First-principles data

compound, symmetry, method, result
VNbO₄, P4̄2₁m, r2SCAN, DOS near E_F (about ±0.4 eV) 0.184 states/eV per atom; spin polarisation in the vicinity of the Fermi level 99.47 %; maximum atom-resolved spin moment 1.799 μB
Rh5Pt, P4/mmm, r2SCAN, cell volume per atom 14.0 Å³/atom